According to PBEsol+D3(BJ), a selenium atom occupying a sulfur lattice site in Zn3STe2 (P63mc) (1 in every 8 substituted) has a calculated largest energy gap near the Fermi level of 0.332 eV and a calculated energy of the lowest unoccupied state relative to the highest occupied state of 0.332 eV.
At the r2SCAN+SOC level, AgGa6 (P4/mmm) shows a DOS near E_F (about ±0.4 eV) of 0.343 states/eV per atom.
According to vdW-DF2, a (100) slab of Sc5SbSe5 (approximately 12 Å thick, indexed in the ordered unit cell, with Bi on the outermost Sc sites) has an ionization potential of 4.32 eV.
At the MACE-MPA-0 (machine-learned potential) level, Zr2Ta3Fe (R-3m) shows a bulk elastic modulus of 142 GPa.
At the PBEsol level, a hafnium atom occupying an yttrium lattice site (13-fold site) in Y4Rh3Au (P4/mmm) (1 in every 16 substituted) shows a DOS near E_F (about ±0.4 eV) of 0.561 states/eV per atom.
At the HSE06 level, Ag2SiSe3(100) surface (Cmc21) (film 18.0 angstroms in thickness) shows a calculated bandgap energy of 1.95 eV.
According to r2SCAN, Mg2Sc2Ag3Zn (P-4m2) has a lattice parameter a of 4.711 angstrom and a c of 6.692 angstrom.
According to r2SCAN, Hf2ZrTaFe8 (P3m1) has an E_form of -0.18 eV atom⁻¹.
At the rVV10 level, Cl substituting for O (1-fold site) in BaH5O3Br (P4/nmm) (1 in 12) shows a ΔE_sub of 3.22 eV.
At the PBEsol level, Zr4Ta2C5 (C2/m) shows a Θ_D (elastic) of 584.0 K.
At the r2SCAN level, TiNb2Ga4(101) surface (I4/mmm) (film 8.4 angstroms in thickness) shows a work function φ of 4.51 eV.
At the r2SCAN level, BiSb3Se6 (P21/m) shows a m_h* (harmonic average over directions) of 0.568 m_0.
According to OFR2, ordered Sn0.2Ge0.6Si0.2 (R3m) has a DOS near E_F (about ±0.4 eV) of 0.053 states/eV per atom.
At the HSE12 level, LaIrRhSnP(100) surface (P4/nmm) (film 4.1 angstroms in thickness) (remark: doubtful: it includes the strain energy of another functional's geometry) shows a surface formation energy of 1.18 J m⁻².
At the HSE06 level, FeBi2SnO6(010) surface (P21/c) (film 12.0 angstroms in thickness) shows a net magnetization of 0.40 μB/atom.
At the r2SCAN level, a selenium atom occupying a tellurium lattice site (site 5 of 5) in ordered Mg0.2Cd0.8Te (R3m) (1 in every 20 substituted) shows a lattice parameter a of 4.612 angstrom, a c of 56.35 angstrom, a ⟨d⟩ from the doped site to its 4 NNs of 2.683 angstrom and a relative change in volume per atom of -1.033 %.